According to GGA-PBEsol, delafossite CuGaO₂ in No. 166 (temperature: 300) has a PBEsol isotope effect P = κ_pure/κ_nat − 1 on the lattice thermal conductivity at 300 K of 1.7 %.
According to GGA-PBEsol, chalcopyrite MgSiAs₂ has a PBEsol isotope effect P = κ_pure/κ_nat − 1 on the lattice thermal conductivity at 300 K of 1.0 %.